* o-zirconium ruthenium phosphide, O substituting for P (O_P), 25% O-doped: DFT-PBEsol density of states within about 0.4 eV of the Fermi level 0.631 states/eV per atom
* Ti2SiGe [P-6m2]: DFT-PBEsol (remark: without LO-TO splitting) top optical phonon 408 cm-1